Computed values

B₄SbAsP₂ (space group #6), 1 + 1 superlattice
functional: HSE06
mean distance from As to its 4 nearest neighbours: 2.096 Å
mean distance from Sb to its 4 nearest neighbours: 2.196 Å